Computed values

formula, space group, case, functional, remark, result
monoclinic ZrO2, P21/c, "Os on Zr's site, charge -1, spin 1/2, about C1 symmetry, nucleus: O with 3 Zr at 2.14 to 2.29 Å and 1 Os at 2.21 Å, 2.21 Å from the atom with the most spin", HSE06 hybrid DFT, -, ¹⁷O A_iso -3.76 MHz; electron–nuclear dipolar coupling constant T for ¹⁷O (A∥ = A_iso + 2T) -2.26 MHz; electric quadrupole interaction constant eQV_zz/h of O-17 -2.50 MHz; asymmetry of the EFG tensor 0.36; spin-up minus spin-down electron count in the atom's Voronoi cell 0.015 electrons; spin-up minus spin-down p occupation in the atom's PAW sphere 0.003 electrons
ordered Hf0.5Zr0.5O2, Pc, "yttrium–hydrogen complex (Y(Zr)–H(i)), polar orthorhombic phase, Hf and Zr in alternate (001) planes, charge +1, spin 1/2, about C1 symmetry, nucleus: O with 2 Hf at 2.08 to 2.13 Å, 1 Zr at 2.21 Å and 1 Y at 3.02 Å, 2.72 Å from the atom with the most spin", PBEsol on HSE06 geometries, "a lower, rearranged state exists", ¹⁷O A_iso -5.82 MHz; electron–nuclear dipolar coupling constant T for ¹⁷O (A∥ = A_iso + 2T) -12.2 MHz; electric quadrupole interaction constant eQV_zz/h of O-17 0.78 MHz; spin-up minus spin-down electron count in the atom's Voronoi cell 0.078 electrons